RPBE gives Al diffusion along the Σ13 (31-40)[0001] symmetric tilt grain boundary in hcp Ru (remark: the same calculation in r2SCAN missed its lab check) a migration energy of the Al–vacancy pair on Ru sites along [0001] of 1.46 eV, a migration energy of the Al–vacancy pair on Ru sites along [5-720] of 1.55 eV, an Em of the Al interstitial/interstitialcy along [0001] of 1.24 eV and an Em of the Al interstitial/interstitialcy along [5-720] of 2.01 eV.
r2SCAN+rVV10 gives the band of the skeletal bend at C bonded to Mo and O (mixed with the skeletal bend at Mo bonded to five C and four Cu; the highest in wavenumber of 3 such; 3 modes per cell) at the reacting site after the step Mo(CO)6 → Mo(CO)5* + CO* on Cu(111) (clean) (0.9 nm² cell) (remark: such values missed their lab check in r2SCAN+rVV10; the product may have lower forms) a mean harmonic wavenumber weighted by IR intensity of 589 cm⁻¹.
PBE0-D3(BJ)/SMD//B3LYP-D4 gives the reaction in water in which HO2⁻ retains its O–O bond while cleaving the Si–N bond of a Si(CH2SiH3)(OH)2-NHSiH3 cluster used to model SiCN (3 further explicit waters, etchant at 1 mol/L, associative path) (remark: this method missed its lab check; the change with temperature is unreliable; ωB97M-V's Si-N barriers are far below those from measured etch rates) a log10 of the Eyring rate constant per bond (s⁻¹) at 80 °C and 1 M etchant of 3.5.
HSE06 on r2SCAN geometries predicts that Ge interstitial in a-SiBCN with 8% H (Fermi level at mid-gap) (remark: not checked against measurements; the glass is a bond-switching model; no lower charge was tried; the guest binds to a flaw of the glass in some cells) has a most stable charge state of 0.00 e.
r2SCAN predicts that a freestanding 1.91-nm-diameter nanowire oriented along the [2-1-10] direction of MoP (No. 187) (64 atoms per repeat, as Mo32P32, 300 K, current along the wire, by projection on atomic spheres) (remark: magnetic here, unlike the bulk, perhaps spuriously) has a G_undercoordinated/G_total (ballistic) of 44.0 %.
r2SCAN+rVV10 + harmonic transition-state theory on rescaled r2SCAN geometries and vibrations gives F_i diffusion in NbC (No. 225) (at rest F takes a site of C and pushes that atom out, under 1 bar of F2, as if the solution stayed dilute and no compound formed) (remark: not checked against measurements; the defect's cell may have distorted, which slightly raises its energy; one saddle of the network is mostly a move of host atoms, with an assumed prefactor) a log10 permeability in atoms/(m·s) at 100 °C of -27.5, a log10 permeability in atoms/(m·s) at 400 °C of -7.4 and a log10 permeability in atoms/(m·s) at 800 °C of 2.1.
PBEsol predicts that Cr at the Cu/TaN coincidence phase boundary, (111) plane of Cu against the Ta-terminated (0001) plane of WC-type TaN (one solute atom per 0.66 nm², matched at 4:3 surface cells, rotated by 30°, TaN strained by -0.6% and -0.6%) (remark: not checked against measurements; an idealized interface, with no sites tried inside the TaN) has a segregation energy at the most stable site, relative to a substitutional site in bulk Cu (negative = favorable segregation) of -0.27 eV.
ωB97M-V//ωB97X-D3(BJ) predicts that the gas-phase addition of CH3OH to OsO4 to form OsO3(CH3O)(OH) has a ratio of the Eckart tunneling-corrected to the uncorrected rate constant for the highest TS at 100 °C of 2.5, a ratio of the Eckart tunneling-corrected to the uncorrected rate constant for the highest TS at 200 °C of 1.8, a ratio of the Eckart tunneling-corrected to the uncorrected rate constant for the highest TS at 300 °C of 1.5 and a ratio of the Eckart tunneling-corrected to the uncorrected rate constant for the highest TS at 400 °C of 1.3.
ωB97X-D3(BJ) predicts that the gas-phase reaction Sc(CH3O)Br2 + CH3OH → Sc(CH3O)2Br + HBr has a length of the reacting Sc–Br bond in the first reactant of 2.45 Å, a MBO(Sc–Br) for the reacting bond in the first reactant of 1.01, a Sc partial charge in the first reactant (Hirshfeld scheme) of 0.68 e, an internuclear distance of the reacting H–O bond in the second reactant of 0.96 Å and a Mayer bond index for the H-O bond that reacts in the second reactant of 0.98.
r2SCAN predicts that interfacial Si in the Rh(111)/SiO2(0001) coincidence interface (crystalline SiO2, α-quartz structure, O-terminated) (most stable interstitial site, one solute atom per 0.81 nm², matched at 13:4 surface cells, rotated by 13.9°, SiO2 strained by -1.5% and -1.5%) (remark: not checked against measurements; an idealized interface, with no sites tried inside the SiO2; may depend strongly on the coverage) has a solute segregation energy, referenced to a substitutional site in bulk Rh (negative values favour segregation) of -1.53 eV.
r2SCAN+rVV10 gives the reaction Zr-O + NH3 → Zr-NH2 + H-O of one molecule with one Zr-O bond in glassy ZrSiO4 (at one 1.98 Å bond picked for a low transition state, with the attacked Zr bonded to 6 O, and the leaving O to 2 Zr at an angle of 103° to the bond, with the molecule beside it, before it reacts) (remark: a learned potential made the glass; other bonds change too) a Zr(attacked)–O(leaving) distance of 1.97 Å, a distance from the molecule-derived N to the attacked Zr site of 2.34 Å, a distance between the N of the molecule and the transferred H of 1.03 Å and a r(leaving O···transferred H) of 2.75 Å.
r2SCAN gives a single Ti atom inserted into an amorphous SiN:H network with 20 at.% H (charge +2, mean over cells' lowest sites) (remark: this method missed its lab check; the glass is a bond-switching model) a nearest-neighbor distance of Ti of 1.86 Å.
PBEsol gives Al diffusion along the Σ11 (113)[1-10] symmetric tilt grain boundary in bcc Mo (remark: the same calculation in r2SCAN missed its lab check) a total activation energy for diffusion along [1-10] of 1.87 eV, a total activation energy for diffusion along [33-2] of 2.89 eV, an activation energy in the easiest direction minus the bulk value of -2.40 eV and a Qgb,min − Q_bulk + E_seg of -2.74 eV.
LAK on r2SCAN geometries predicts that an O atom (bonded to 2 In and 1 Ga; 3.12 Å from the defect) at an O vacancy (charge +2; the missing O was bonded to 1 In and 2 Ga; nearest metals Ga at 2.1 Å, In at 2.3 Å, Ga at 2.4 Å, Ga at 3.0 Å and In at 3.5 Å) in amorphous indium-gallium oxide (1:1 In:Ga) (remark: such values missed their lab check; a learned potential made the glass) has a ¹⁷O quadrupolar coupling constant C_Q of 5.40 MHz.
HSE06 on r2SCAN geometries gives a Ga atom (neighbours O at 1.83, 1.83, 1.84 and 1.85 Å; nearest metal Ga at 2.79 Å; 3.03 Å from the defect) at interstitial H (charge +1; as a hydroxyl; nearest metals Ga at 2.4 Å, Ga at 2.5 Å, Ga at 2.9 Å, Ga at 3.0 Å and Ga at 3.0 Å) in amorphous gallium-zinc oxide (5:1 Ga:Zn) (remark: such values missed their lab check; a learned potential made the glass) a ⁷¹Ga NMR quadrupolar coupling parameter C_Q of -15.7 MHz and a quadrupolar asymmetry of 0.81.
HISS gives non-defect Al-O bond near the interface of a-SiO2 covered by a-Al2O3 (0.1 Å into the amorphous Al2O3 from interface 2, total charge 0, reaction: Al-O + H2 → Al-H + H-O) (remark: one path at one site in one model; the bonds that change differ from those named; more than one step, with one saddle converged; not checked against measurements) an Ea,fwd of 2.06 eV and a reverse barrier of 1.19 eV.
DD-PBE0 on HSE06 geometries gives substitutional Lu on the Hf site complexed with an O monovacancy in monoclinic HfO2 (charge 0, spin 1/2, on the O site with 3 Hf at a mean 2.08 Å, about C1 symmetry, nucleus: Hf with 6 O at 2.03 to 2.22 Å, with the most spin) (remark: hardly checked against measurements for such a metal; the orbital term is left out, and may be large; the isotropic part lacks core polarization) an A_iso(¹⁷⁷Hf) of 172 MHz and a ¹⁷⁷Hf anisotropic hyperfine parameter b (A∥ = a + 2b) of 14.0 MHz.
r2SCAN on r2SCAN+rVV10 geometries gives a Mn atom (in HMnS; bonded to S, and to 2 O of the surface) of the adsorbed product of the step O-Mn(EtCp)* + H2S → O-Mn(SH)* + EtCpH (earlier: Mn(EtCp)2 binds at O-H and loses EtCp as EtCpH) on (101) surface of α-cristobalite SiO2 with a single-silanol density of 4.9 nm⁻² (coverage 0.61 per nm²) (remark: the product may have lower forms) a ground-state Bader charge of Mn of 1.40 e and a ground-state spin moment localized on Mn of 4.29 μB.
RPBE on rescaled r2SCAN geometries gives the B interstitial in WC (No. 187) (most stable site, B next to 3 C, B taken from α-rhombohedral B) (remark: not checked against measurements) a heat of solution without zero-point correction of 0.86 eV.
r2SCAN gives substitutional Ca on the Y site complexed with substitutional Zr on the Y site in cubic Y2O3 (charge 0, on the Y site with 6 O at 2.28 Å and the Y site with 6 O at 2.25 to 2.33 Å) (remark: such values missed their lab check, which had only other elements) an initial-state ΔBE(Y 3d) vs. defect-free crystal (single atom at r = 3.0 Å from defect center) of 0.01 eV, an Y 3d core-electron binding energy shift ΔCEBE referenced to defect-free bulk (initial-state model, mean of 2 atoms at a distance of 4.6 Å from the defect centre) of -0.15 eV and an initial-state ΔBE(Y 3d) vs. defect-free crystal (single atom at r = 5.2 Å from defect center) of -0.14 eV.
r2SCAN with semicore states gives a Zn atom (bonded to 4 O at 1.95 to 2.00 Å) in amorphous gallium-zinc oxide (1:5 Ga:Zn) (defect-free, quenched sample 6) (remark: such values missed their lab check; a learned potential made the glass) a C_Q (e²qQ/h) of ⁶⁷Zn of 16.8 MHz.
r2SCAN ΔSCF predicts that substitutional Al on the B site complexed with a B antisite on the N site in h-BN (No. 194) (at the measured lattice, charge +2, atom: Al with 3 N at 2.00 to 2.24 Å and 4 B at 2.11 to 2.53 Å, part of the defect) (remark: such values missed their lab check, which had only other elements) has an Al 2p core-level binding energy shift relative to substitutional Al on the B site in charge state 0 of 3.23 eV, an initial-state contribution to the Al 2p core-level shift relative to substitutional Al on the B site in charge state 0 of 3.80 eV and a final-state contribution to the Al 2p core-level shift relative to Al on the B site in charge state 0 of -0.57 eV.
rev-vdW-DF2//r2SCAN+rVV10 gives the ligand transfer F* + TiCl4 → Cl* + TiFCl3, which hands Cl to a top Sc atom (originally bonded to 6 F) on sixfold-coordinated site on ScF3(100) (1.62 nm² cell) (remark: r2SCAN+rVV10 missed its lab check on barriers; a higher saddle may lie on the way; a lower path may exist) a ΔE‡ relative to the adsorbed state of 0.63 eV, an apparent activation barrier relative to the separated reactants of -0.60 eV and an Ea,rev (from the adsorbed products) of 0.03 eV.
ωB97M-V/SMD//B3LYP-D4 with no outer waters predicts that the reaction of [Bi(H2PO4)(H2O)7]²⁺ with H2PO4⁻ in water to give [Bi(H2PO4)2(H2O)4]⁺ and 3 H2O (ligand, in any protonation state: phosphate) (remark: this method missed its lab check; the method's mean absolute error on like measurements is 9.3 log units) has a log10 of the association constant at 25 °C of 10.5 and a standard free energy of reaction (ΔG°_r, 25 °C) of -60.2 kJ mol⁻¹.